r2SCAN+rVV10 predicts that TiIrCoAl (F-43m) (at 8 GPa) has a mean density of states in a window of roughly ±0.2 eV centred on EF of 0.262 states/eV per atom, an average vF of 4.625 10⁵ m/s, a spin polarisation near the Fermi level of 99.98 % and a highest spin magnetic moment among all atomic sites of 1.227 μ_B.

LDA gives HfAu5Al4 (P4/mmm) a mean density of states in a window of roughly ±0.2 eV centred on EF of 0.401 states/eV per atom.

HSE gives CoNi2Ta (Fmmm, orthorhombic) a volume of 11.8 Å³ per atom.

GGA-PBEsol predicts that Cd2Zn3Te5 (I-4m2) (on the lattice of Mg2Zn3Te5) (remark: without LO-TO splitting) has a highest Γ-point phonon frequency of 193 cm^-1.

MS-PBEl gives AgCuZr (P-6m2, hexagonal) a mean density of states in a window of roughly ±0.2 eV centred on EF of 0.651 states/eV per atom and an average vF of 4.578 10⁵ m/s.

CAM-B3LYP gives Cd5SSe3Te2Zn (Cm, monoclinic) a mixing enthalpy with respect to Cm Cd5ZnSe4Te2 and Cm Cd5ZnS4Te2 of 1.217 meV atom⁻¹.

r²SCAN gives Ge5P8Si (Cc, monoclinic) a me* of 0.42 m₀.

HSE gives Pd2Tl3 (P-3m1, trigonal) (ε_biax = -1.6% in the (10-10) plane) a computed band-gap energy of 0.00 eV.